crystal  symmetry  system  theory  remark  local p-channel spin population (PAW-sphere projection) [electrons]
wurtzite AlN  P63mc  B on Al's site next to C on N's site, charge +2, spin 1/2, about Cs symmetry, nucleus: N with 1 C at 1.53 Å and 3 Al at 1.88 to 2.02 Å, 1.53 Å from the atom with the most spin  HSE  -  0.042
monoclinic ZrO2  P21/c  Ca on Zr's site next to N on O's site, charge +2, spin 1/2, on the O site with 3 Zr at a mean 2.09 Å, about C1 symmetry, nucleus: N with 2 O at 1.33 to 1.37 Å, 2 Zr at 2.48 to 2.58 Å and 1 Ca at 2.94 Å, part of the defect and with the most spin  HSE  -  0.473
m-HfO2  -  defect pair of a substitutional fluorine impurity at the oxygen site and a substitutional tin impurity at the hafnium site (F_O–Sn_Hf), charge 0, spin 1/2, on the O site with 3 Hf at a mean 2.08 Å, about C1 symmetry, nucleus: O with 3 Hf at 2.13 to 2.21 Å and 1 Sn at 2.21 Å, 2.21 Å from the atom with the most spin  HSE  this charge is never the stable one  0.063
HfZrO4  Pc  Ga on Hf's site next to Ga on Hf's site, polar orthorhombic phase, Hf and Zr in alternate (001) planes, charge -1, spin 1/2, about C1 symmetry, nucleus: O with 1 Ga at 1.90 Å, 1 Zr at 2.16 Å and 1 Hf at 2.23 Å, 2.88 Å from the atom with the most spin  HSE  this charge is never the stable one  0.024
GaN  -  defect pair of a substitutional manganese impurity at the gallium site and a substitutional phosphorus impurity at the nitrogen site (Mn_Ga–P_N), charge 0, spin 2, about C3v symmetry, nucleus: N with 4 Ga at 1.98 to 2.01 Å, 2.65 Å from the atom with the most spin  HSE  -  0.005